{"compound": "Al2Ga2N3Sb", "space_group": "Cmm2, no. 35", "method": "PET-OMat-S (machine-learned potential)", "remark": "without LO-TO splitting", "top optical phonon [cm-1]": 523}